Calculated properties

r2SCAN run on Sc5ZrZn6 intermetallic (Cmmm) finished: nearest neighbours (Sc–Zn) = 2.87 Å, nearest neighbours (Zr–Zn) = 2.89 Å
r2SCAN+rVV10 run on K6BrCl5 (C2/m) finished: nearest neighbours (K–Cl) = 3.07 Å, nearest neighbours (K–Br) = 3.21 Å
r2SCAN+U+rVV10 run on Ni5(TeO3)4Br2 (C2/c) finished: nearest neighbours (Te–O) = 1.84 Å, nearest neighbours (Ni–O) = 2.00 Å, nearest neighbours (Ni–Br) = 2.58 Å
r2SCAN run on LaAlS3 (lanthanum aluminum sulfide) (P21/c) finished: nearest neighbours (Al–S) = 2.33 Å, nearest neighbours (La–S) = 2.88 Å